Computed values

Q: What does DFT-r2SCAN give for Au₃Cd₅ (No. 140)?
A: The heat of formation is -0.21 eV/atom.